Relaxed structures from a DFT study of interstitial O at the threading screw (c-type) dislocation in AlN (P63mc)

They can include metastable forms and reference structures, such as a clean host or a free molecule. Learned potentials proposed many of the starting structures, and made any amorphous part.

The defect in the dipole's cell (Al336N336O, charge -1, net moment 1 μB), relaxed in r2SCAN:
673
Lattice="17.0646 -18.8737 2.4891 20.2065 18.8737 -2.4891 0 0 9.9566" pbc="T T T"
N 17.37 11.69 -1.352
N 26.646 11.673 -1.431
N 15.82 14.381 -1.379
N 23.553 11.692 -1.251
N 20.457 11.696 -1.226
N 18.905 14.414 -1.151
N 22.01 14.404 -1.087
Al 14.233 9.901 -1.019
Al 26.672 9.867 -0.88
Al 15.789 12.582 -0.858
N 20.45 17.112 -0.869
Al 15.798 7.229 -0.816
Al 17.347 9.899 -0.774
Al 25.109 7.184 -0.732
Al 20.45 9.893 -0.66
Al 23.56 9.886 -0.695
Al 18.896 12.597 -0.655
Al 25.122 12.572 -0.693
Al 18.894 7.197 -0.637
Al 22.001 7.192 -0.604
Al 22.008 12.586 -0.599
Al 17.327 15.3 -0.59
Al 17.337 4.508 -0.537
Al 23.549 4.497 -0.462
Al 20.438 4.5 -0.433
Al 20.451 15.283 -0.445
Al 18.882 1.809 -0.197
Al 21.972 1.802 -0.165
Al 25.042 1.791 -0.215
N 4.929 4.513 -0.134
Al 1.825 0.882 0.03
Al 32.885 0.895 0.013
Al 36.005 0.873 0.035
Al 17.309 -0.883 0.119
Al 20.424 -0.885 0.128
Al 4.912 0.881 0.055
Al 28.001 1.739 0.051
N 32.827 4.478 0.102
N 7.988 4.623 0.085
Al 14.117 -0.927 0.209
Al 23.529 -0.883 0.204
Al 7.947 0.927 0.232
N 9.336 2.082 0.162
N 28.148 -1.947 0.345
O 29.275 0.532 0.335
Al 26.609 -0.937 0.429
N 9.601 7.218 0.407
Al 15.769 -3.586 0.503
Al 6.464 3.598 0.459
Al 25.082 -3.582 0.62
N 29.689 4.433 0.63
N 11.159 4.514 0.589
N 11.157 9.905 0.562
N 29.78 -4.504 0.704
Al 11.059 1.496 0.668
Al 31.32 3.441 0.749
Al 12.668 -3.54 0.821
Al 7.985 6.356 0.804
N 12.709 7.213 0.768
Al 26.625 -6.296 0.939
Al 9.451 3.777 0.875
N 28.19 7.178 0.874
N 14.26 9.903 0.882
N 7.982 -4.497 1.039
N 31.34 -1.818 1.038
N 12.865 1.966 1.042
N 26.637 9.869 1.02
N 15.819 12.597 1.038
Al 28.146 -3.642 1.05
N 14.275 4.558 1.108
N 15.812 7.214 1.084
N 17.362 9.901 1.125
Al 11.133 -6.3 1.165
N 9.566 -1.748 1.205
Al 29.625 -1.007 1.201
N 26.552 4.566 1.163
Al 29.787 6.235 1.228
Al 11.119 6.313 1.172
N 25.057 7.211 1.164
N 20.448 9.897 1.24
N 23.536 9.902 1.205
N 18.91 12.611 1.245
N 25.097 12.591 1.209
Al 9.573 -9.009 1.301
Al 29.743 -6.285 1.292
N 4.906 -4.481 1.321
N 18.894 7.185 1.263
N 21.985 7.185 1.297
Al 12.674 9.008 1.326
N 22.001 12.604 1.301
N 17.368 15.328 1.306
N 17.333 4.476 1.363
N 23.52 4.475 1.437
Al 8.02 -6.313 1.536
Al 9.569 -3.63 1.495
N 6.438 -1.78 1.503
N 34.382 -1.728 1.503
N 20.424 4.475 1.467
Al 28.228 8.964 1.455
Al 14.231 11.699 1.466
N 20.463 15.308 1.453
Al 31.288 -3.598 1.568
N 3.357 -1.771 1.626
N 15.752 1.748 1.599
Al 12.699 3.684 1.564
Al 14.233 6.35 1.584
Al 15.787 9.012 1.621
N 24.895 1.748 1.669
N 18.849 1.768 1.703
N 21.919 1.766 1.737
Al 28.1 3.736 1.735
Al 26.632 6.337 1.663
Al 25.097 8.992 1.722
Al 26.657 11.641 1.652
Al 17.345 11.692 1.725
Al 15.794 14.384 1.687
N 27.682 1.981 1.811
Al 17.329 6.3 1.825
Al 18.892 8.992 1.798
Al 21.998 8.99 1.836
Al 20.448 11.69 1.85
Al 23.554 11.685 1.827
Al 6.473 -3.616 1.893
N 1.815 0.925 1.929
N 35.964 0.936 1.928
N 32.74 1.028 1.942
Al 15.764 3.608 1.931
Al 20.438 6.294 1.932
Al 23.546 6.292 1.89
Al 18.892 14.393 1.923
Al 3.361 -3.602 2.04
N 17.295 -0.933 2.015
N 20.416 -0.929 2.03
N 4.914 0.928 1.96
Al 25.099 3.581 2.024
Al 22.006 14.381 1.99
N 14.09 -0.979 2.13
N 23.527 -0.94 2.112
Al 32.778 -0.863 2.1
N 7.95 0.935 2.095
Al 18.871 3.601 2.103
Al 21.979 3.597 2.134
Al 7.893 -0.892 2.201
Al 10.685 -0.737 2.183
Al 14.122 0.946 2.201
Al 20.454 17.074 2.21
N 15.767 -14.369 2.337
N 18.888 -14.371 2.282
N 18.869 -3.615 2.286
N 21.984 -3.617 2.329
N 26.627 -0.981 2.295
Al 1.8 -0.908 2.318
Al 4.9 -0.913 2.301
Al 35.946 -0.901 2.28
N 15.751 -3.623 2.398
Al 17.297 0.908 2.362
Al 20.392 0.907 2.418
Al 26.37 0.853 2.406
N 10.966 0.98 2.418
N 6.482 3.622 2.365
N 17.326 -11.687 2.475
N 20.438 -11.674 2.465
N 18.88 -8.989 2.512
N 17.32 -6.303 2.495
N 20.432 -6.295 2.46
N 25.097 -3.62 2.521
Al 23.443 0.904 2.461
N 14.204 -11.689 2.641
N 23.533 -11.635 2.601
N 15.77 -9.008 2.611
N 21.988 -8.971 2.562
N 23.549 -6.295 2.578
Al 3.365 1.783 2.629
Al 34.387 1.787 2.635
N 14.21 -6.348 2.683
N 12.641 -3.69 2.727
Al 15.739 -1.773 2.742
Al 18.864 -1.785 2.698
Al 21.974 -1.789 2.744
Al 6.443 1.785 2.749
N 31.274 3.607 2.671
N 9.557 3.695 2.733
N 8.03 6.33 2.704
Al 17.333 -15.294 2.802
Al 20.435 -15.293 2.814
N 25.108 -8.976 2.755
N 26.662 -6.293 2.84
Al 14.23 -15.301 2.92
N 11.076 -11.699 2.947
N 12.643 -9.005 2.858
Al 20.428 -4.479 2.947
Al 25.089 -1.788 2.917
Al 4.917 4.488 2.941
Al 18.886 -12.596 2.997
Al 17.328 -4.484 2.98
N 28.208 -3.608 2.951
N 29.841 -1.077 3.026
Al 9.497 1.847 3.028
Al 15.782 -12.601 3.078
Al 21.98 -12.581 3.063
Al 17.339 -9.902 3.122
Al 20.434 -9.884 3.102
Al 18.885 -7.186 3.077
Al 21.981 -7.173 3.123
N 11.088 -6.314 3.066
Al 23.532 -4.479 3.065
Al 32.871 4.486 3.131
N 11.159 6.283 3.073
N 29.754 6.306 3.129
Al 23.523 -9.859 3.231
N 9.538 -9.002 3.198
Al 15.793 -7.214 3.185
N 29.78 -6.273 3.193
Al 14.244 -4.549 3.175
Al 31.227 1.821 3.172
Al 7.983 4.526 3.216
N 12.708 8.98 3.227
Al 12.669 -12.615 3.308
Al 14.231 -9.906 3.292
Al 25.083 -7.177 3.313
Al 12.732 -1.968 3.318
N 7.962 -6.339 3.436
Al 26.622 -4.485 3.359
N 9.431 -3.734 3.365
Al 28.213 -1.776 3.417
N 28.195 8.978 3.356
N 14.268 11.678 3.366
Al 26.637 -9.865 3.489
Al 12.681 -7.218 3.46
N 31.354 -3.568 3.459
N 12.668 3.522 3.462
N 14.247 6.276 3.479
Al 9.568 7.201 3.478
N 15.809 8.979 3.52
Al 11.124 -9.92 3.591
Al 28.191 -7.171 3.616
N 28.13 3.815 3.576
N 26.601 6.334 3.565
N 25.078 8.995 3.622
Al 11.124 9.898 3.641
N 17.375 11.674 3.623
N 26.639 11.662 3.553
N 15.857 14.356 3.577
Al 11.105 -4.526 3.655
N 29.643 1.078 3.746
Al 11.075 4.501 3.687
Al 29.783 4.536 3.727
N 17.345 6.27 3.724
N 18.906 8.975 3.698
N 21.996 8.983 3.738
N 23.551 11.697 3.728
Al 9.571 -7.225 3.82
Al 29.743 -4.477 3.784
N 6.437 -3.582 3.803
N 10.971 -1.383 3.788
N 15.781 3.563 3.822
N 20.44 6.274 3.832
N 23.53 6.278 3.792
N 20.461 11.69 3.751
N 18.925 14.394 3.825
N 3.35 -3.574 3.94
Al 28.012 1.929 3.908
N 25.083 3.575 3.933
Al 12.663 7.199 3.857
Al 28.224 7.182 3.943
N 22.018 14.402 3.892
N 7.917 -0.874 4.05
N 32.871 -0.788 4.003
N 18.879 3.573 4.002
N 21.976 3.572 4.034
Al 14.228 9.891 3.96
Al 31.24 -1.768 4.146
N 14.117 0.864 4.116
Al 26.666 9.865 4.101
Al 15.8 12.567 4.114
N 20.482 17.102 4.111
Al 7.972 -4.605 4.153
Al 9.295 -2.065 4.189
N 1.811 -0.877 4.217
N 4.895 -0.878 4.201
N 35.98 -0.866 4.176
N 26.497 0.817 4.246
Al 14.194 4.491 4.161
Al 15.775 7.196 4.162
Al 17.343 9.883 4.203
N 17.298 0.874 4.255
N 20.41 0.878 4.317
Al 12.454 1.769 4.279
Al 26.627 4.579 4.307
Al 18.884 7.189 4.34
Al 25.091 7.214 4.253
Al 20.447 9.888 4.318
Al 23.552 9.895 4.286
Al 18.901 12.582 4.322
Al 25.122 12.575 4.285
Al 4.907 -4.508 4.399
N 23.497 0.881 4.36
Al 17.309 4.496 4.439
Al 21.993 7.192 4.374
Al 22.008 12.586 4.38
Al 17.354 15.268 4.388
N 3.406 1.813 4.528
N 34.505 1.863 4.519
Al 20.43 4.498 4.542
Al 23.547 4.495 4.498
Al 20.462 15.276 4.533
Al 6.441 -1.814 4.638
N 15.805 -1.828 4.638
N 18.892 -1.813 4.597
N 22.007 -1.812 4.644
Al 34.38 -1.779 4.57
Al 15.699 1.803 4.618
N 17.328 -15.254 4.701
N 20.44 -15.26 4.715
Al 3.356 -1.809 4.71
N 6.537 1.81 4.65
N 14.211 -15.238 4.81
N 20.446 -4.497 4.848
N 25.164 -1.809 4.821
Al 18.85 1.808 4.775
Al 21.961 1.812 4.827
Al 25.081 1.811 4.803
N 4.956 4.504 4.844
N 18.89 -12.574 4.897
N 17.335 -4.509 4.879
N 9.719 1.857 4.887
N 15.774 -12.571 4.976
N 21.997 -12.566 4.964
N 17.339 -9.895 5.021
N 20.446 -9.879 5.003
N 18.891 -7.193 4.977
N 22.002 -7.181 5.024
N 23.57 -4.493 4.968
Al 1.843 0.887 5.004
Al 4.952 0.879 5.044
Al 36.024 0.899 4.988
N 32.936 4.647 5.026
Al 17.323 -17.087 5.099
N 23.551 -9.866 5.131
N 15.794 -7.232 5.083
N 14.271 -4.62 5.071
Al 17.346 -0.884 5.088
Al 20.444 -0.884 5.106
Al 32.996 0.954 5.067
N 31.584 2.135 5.05
N 8.069 4.519 5.107
N 12.652 -12.559 5.194
N 14.216 -9.887 5.189
N 25.117 -7.187 5.212
N 12.915 -2.082 5.152
Al 14.305 -0.93 5.235
Al 23.561 -0.88 5.179
Al 8.145 0.92 5.16
N 26.688 -4.497 5.254
N 28.369 -1.76 5.341
Al 15.778 -14.396 5.421
Al 18.884 -14.394 5.36
N 26.669 -9.881 5.388
N 12.655 -7.213 5.362
Al 18.891 -3.579 5.365
Al 21.995 -3.575 5.41
Al 26.697 -0.815 5.409
N 9.615 7.203 5.375
Al 20.435 -11.685 5.543
N 11.1 -9.893 5.491
N 28.229 -7.193 5.515
Al 20.439 -6.274 5.539
Al 15.794 -3.6 5.464
Al 29.852 1.481 5.524
Al 6.489 3.581 5.454
N 11.156 9.89 5.54
Al 17.34 -11.699 5.553
Al 18.89 -8.986 5.589
Al 21.984 -8.97 5.642
Al 17.344 -6.291 5.569
N 11.093 -4.513 5.555
Al 25.104 -3.564 5.607
Al 11.186 -1.507 5.644
N 11.183 4.506 5.58
N 29.745 4.542 5.613
Al 14.232 -11.695 5.707
Al 23.521 -11.663 5.688
Al 15.799 -9.013 5.689
N 9.542 -7.211 5.721
Al 23.542 -6.269 5.659
N 29.802 -4.504 5.679
Al 25.087 -8.973 5.833
Al 14.271 -6.357 5.775
Al 9.588 3.528 5.796
Al 31.446 3.833 5.772
Al 8.025 6.298 5.775
N 12.706 7.197 5.754
N 28.188 7.202 5.847
Al 12.683 -9.007 5.936
Al 26.642 -6.275 5.915
Al 12.801 -3.781 5.857
N 14.26 9.886 5.859
Al 11.135 -11.691 6.032
Al 28.201 -3.562 5.99
N 9.379 -1.97 6.002
N 31.417 -1.84 6.04
N 28.089 1.879 6.013
N 14.264 4.489 6.044
N 26.645 9.893 6.001
N 15.84 12.549 6.014
Al 11.133 -6.315 6.129
N 7.972 -4.56 6.058
N 15.807 7.191 6.057
N 17.367 9.879 6.102
N 12.681 1.738 6.213
N 26.611 4.53 6.204
Al 11.116 6.29 6.161
Al 29.776 6.288 6.236
N 18.899 7.179 6.241
N 25.08 7.202 6.153
N 20.454 9.892 6.219
N 23.544 9.901 6.186
N 18.919 12.597 6.224
N 25.108 12.603 6.185
Al 9.578 -9.008 6.275
Al 29.743 -6.285 6.274
N 4.909 -4.475 6.3
N 17.338 4.478 6.341
N 21.992 7.184 6.275
Al 12.675 8.995 6.306
N 22.01 12.603 6.28
N 17.381 15.293 6.294
N 20.438 4.473 6.444
N 23.536 4.471 6.402
Al 28.229 8.982 6.434
Al 14.235 11.68 6.441
N 20.473 15.301 6.433
Al 8.015 -6.352 6.538
Al 9.548 -3.691 6.523
Al 31.334 -3.641 6.507
N 6.488 -1.752 6.535
N 34.454 -1.783 6.47
N 15.81 1.776 6.521
Al 12.68 3.621 6.498
Al 14.228 6.305 6.538
N 3.38 -1.77 6.612
Al 29.872 -1.016 6.555
Al 28.176 3.574 6.581
Al 15.786 8.995 6.595
Al 26.678 11.676 6.63
N 18.884 1.772 6.675
N 21.986 1.772 6.723
N 25.123 1.76 6.703
Al 26.663 6.322 6.659
Al 25.111 8.995 6.702
Al 17.358 11.667 6.705
Al 15.828 14.312 6.679
Al 17.333 6.298 6.803
Al 18.898 8.984 6.777
Al 22.005 8.989 6.815
Al 20.457 11.686 6.829
Al 23.567 11.688 6.805
Al 6.481 -3.611 6.872
N 1.865 0.924 6.904
N 4.968 0.929 6.939
N 33.147 0.906 6.909
N 36.077 0.931 6.889
Al 15.773 3.612 6.909
Al 20.444 6.292 6.91
Al 23.554 6.291 6.864
Al 18.907 14.38 6.905
N 17.37 -17.049 6.993
Al 3.369 -3.601 7.022
N 17.342 -0.931 6.994
N 20.447 -0.924 7.007
Al 25.105 3.608 7.019
Al 22.019 14.38 6.968
Al 8.119 -0.95 7.148
N 14.297 -0.945 7.101
N 23.567 -0.932 7.072
Al 32.897 -0.917 7.07
N 30.307 0.752 7.077
N 8.168 0.975 7.08
Al 18.883 3.603 7.078
Al 21.995 3.603 7.119
Al 35.985 -0.907 7.244
Al 11.581 0.703 7.187
Al 14.363 0.882 7.214
Al 20.464 17.069 7.184
N 15.794 -14.354 7.322
N 18.904 -14.369 7.26
N 18.886 -3.611 7.266
N 21.999 -3.608 7.309
Al 1.825 -0.909 7.296
Al 4.941 -0.911 7.285
N 26.736 -0.903 7.315
Al 17.346 0.911 7.336
N 6.507 3.62 7.35
N 20.451 -11.677 7.444
N 20.441 -6.294 7.439
N 15.775 -3.624 7.37
N 11.27 -1.013 7.413
Al 20.438 0.911 7.392
Al 23.557 0.913 7.407
Al 26.79 1.025 7.378
N 17.341 -11.679 7.453
N 18.889 -8.988 7.49
N 21.999 -8.979 7.542
N 17.332 -6.302 7.47
N 25.119 -3.598 7.501
N 23.557 -11.668 7.585
N 14.235 -11.637 7.609
N 15.783 -8.991 7.589
N 23.556 -6.289 7.558
Al 3.404 1.784 7.604
Al 31.682 1.904 7.553
N 31.363 3.733 7.617
N 25.11 -8.988 7.731
N 14.227 -6.331 7.676
N 12.697 -3.705 7.717
Al 18.895 -1.781 7.679
Al 22.005 -1.775 7.72
Al 6.521 1.768 7.684
Al 34.572 1.784 7.651
N 9.616 3.683 7.702
N 8.044 6.342 7.666
Al 17.349 -15.289 7.782
Al 20.452 -15.294 7.792
N 12.65 -8.986 7.838
N 26.658 -6.316 7.811
Al 15.811 -1.789 7.764
Al 14.245 -15.265 7.885
N 11.09 -11.663 7.941
Al 20.441 -4.476 7.925
N 28.21 -3.677 7.878
Al 25.133 -1.74 7.862
Al 4.932 4.483 7.923
Al 15.794 -12.583 8.049
Al 18.895 -12.594 7.975
Al 21.992 -12.591 8.045
N 11.091 -6.286 8.031
Al 17.343 -4.487 7.955
Al 23.546 -4.466 8.041
Al 12.756 -1.861 8.026
Al 17.346 -9.895 8.101
Al 20.441 -9.887 8.08
Al 18.892 -7.185 8.055
Al 21.988 -7.175 8.1
Al 8.012 4.542 8.146
N 29.724 6.236 8.136
N 11.163 6.307 8.063
Al 23.533 -9.88 8.208
N 9.54 -8.977 8.177
Al 15.805 -7.204 8.171
N 29.777 -6.305 8.173
Al 14.274 -4.53 8.203
Al 32.92 4.519 8.168
N 12.711 8.995 8.205
Al 12.719 -12.522 8.299
Al 14.247 -9.875 8.272
Al 25.08 -7.189 8.289
Al 26.62 -4.515 8.321
Al 9.529 1.961 8.287
N 28.195 8.963 8.335
N 14.267 11.684 8.341
Al 12.685 -7.201 8.435
N 8.001 -6.279 8.433
N 31.408 -3.727 8.399
N 9.581 -3.533 8.421
Al 28.17 -1.923 8.445
N 29.882 -1.339 8.381
N 12.82 3.726 8.367
N 14.287 6.333 8.439
Al 26.637 -9.882 8.465
Al 9.57 7.208 8.461
N 15.819 9.001 8.496
Al 11.127 -9.892 8.576
Al 28.186 -7.189 8.595
N 28.139 3.395 8.554
Al 11.147 4.522 8.648
N 26.635 6.266 8.55
N 25.092 8.979 8.598
Al 11.124 9.9 8.619
Al 11.175 -4.509 8.654
Al 29.758 4.403 8.685
N 17.356 6.281 8.706
N 18.909 8.982 8.678
N 21.999 8.983 8.716
Al 9.586 -7.201 8.812
Al 29.745 -4.513 8.755
N 6.466 -3.566 8.764
Al 30.213 0.441 8.844
N 11.285 1.364 8.778
N 15.81 3.577 8.819
N 20.446 6.276 8.81
N 23.536 6.271 8.764
Al 12.68 7.217 8.824
N 3.366 -3.574 8.921
N 25.062 3.558 8.913
Al 28.227 7.164 8.935
N 32.88 -0.904 8.955
N 18.894 3.574 8.978
N 21.982 3.573 9.018
Al 8.051 -4.496 9.113
N 8.127 -0.868 9.062
N 35.986 -0.878 9.148
N 14.338 0.864 9.06
Al 31.397 -2.029 9.157
Al 9.789 -1.773 9.22
N 1.825 -0.881 9.196
N 4.946 -0.878 9.178
N 17.351 0.875 9.234
Al 12.958 2.057 9.187
Al 26.671 4.469 9.239
Al 14.275 4.599 9.161
N 26.591 0.839 9.324
N 20.423 0.874 9.288
N 23.495 0.855 9.292
Al 4.935 -4.496 9.375
N 31.409 1.789 9.441
N 3.376 1.814 9.503
N 34.468 1.81 9.548
Al 6.543 -1.806 9.556
N 18.864 -1.812 9.58
N 21.984 -1.814 9.621
Al 34.403 -1.804 9.553
N 6.454 1.826 9.579
N 17.35 -15.254 9.685
N 20.458 -15.258 9.692
Al 3.386 -1.808 9.681
N 15.727 -1.813 9.665
Al 15.805 1.809 9.66
N 14.238 -15.245 9.795
N 20.432 -4.496 9.826
N 25.093 -1.829 9.764
N 18.894 -12.57 9.875
N 22.003 -12.57 9.945
N 17.31 -4.501 9.858
N 23.552 -4.501 9.942
N 12.549 -1.864 9.884
N 15.78 -12.561 9.951
N 17.332 -9.883 10.001
N 20.443 -9.878 9.981
N 18.881 -7.188 9.956
N 21.994 -7.183 10
Al 17.385 -17.088 10.08
N 23.548 -9.869 10.106
N 15.77 -7.2 10.069
N 14.192 -4.524 10.094
N 12.677 -12.542 10.2
N 14.215 -9.874 10.172
N 25.104 -7.201 10.19
N 26.651 -4.543 10.223
Al 18.9 -14.39 10.338
N 12.638 -7.208 10.333
Al 18.875 -3.579 10.343
Al 15.799 -14.384 10.393
N 26.668 -9.879 10.367
Al 21.982 -3.578 10.385
Al 17.343 -11.691 10.531
Al 20.439 -11.685 10.521
N 11.088 -9.906 10.474
N 28.222 -7.195 10.497
Al 20.432 -6.274 10.517
N 11.071 -4.513 10.547
Al 18.887 -8.982 10.568
Al 21.981 -8.971 10.618
Al 17.332 -6.281 10.552
Al 23.534 -6.275 10.634
Al 14.248 -11.677 10.701
Al 23.527 -11.664 10.658
Al 15.791 -8.991 10.671
N 9.543 -7.207 10.709
Al 14.229 -6.306 10.748
Al 25.081 -8.979 10.811
Al 12.674 -9.004 10.915
Al 11.116 -11.716 11.01
N 17.346 -17.061 11.981
